DFT-HSE06 run on Rb₂NiS₂ (space group Immm), As_S, 25% As doping finished: lattice parameter a = 3.522 Å, b = 7.461 Å, c-axis length = 9.983 Å, average distance from the dopant site to its 2 nearest neighbors = 2.295 Å, relative change in mean atomic volume = 4.592 %
DFT-r2SCAN run on ordered Cd₀.₅Zn₀.₅S₀.₇₅Se₀.₂₅ (space group P2), P_Se, 1/4 substitution finished: lattice parameter a = 7.991 Å, b = 5.691 Å, c-axis length = 8.972 Å, average distance from the dopant site to its 4 nearest neighbors = 2.398 Å, relative change in mean atomic volume = -0.816 %
DFT-r2SCAN run on In5GaPSb5 (space group Cm), Mg substituting for In (site 1 of 5), 1 in 15 finished: lattice parameter a = 14.90 Å, b = 4.481 Å, c-axis length = 12.81 Å, average distance from the dopant site to its 4 nearest neighbors = 2.798 Å, relative change in mean atomic volume = -0.751 %
DFT-r2SCAN run on AgSnBi (space group F-43m) finished: lattice parameter a = 6.904 Å